Within DFT (r2SCAN), a Zn atom (bonded to 4 O; 2.68 Å from the defect) at an O vacancy holding two H (charge +2; as one H on metal and a hydroxyl; the missing O was bonded to 2 In and 1 Zn; nearest metals In at 2.0 Å, Zn at 2.5 Å, Zn at 2.8 Å, Zn at 3.7 Å and Ga at 4.0 Å) in amorphous InGaZnO4 of low density (4.75 g/cm³) (remark: such values missed their lab check; a learned potential made the glass; includes a lasting rearrangement of the glass) is found to have a ⁶⁷Zn quadrupole coupling constant (C_Q) of 27.7 MHz and a η<sub>Q</sub> of 0.13.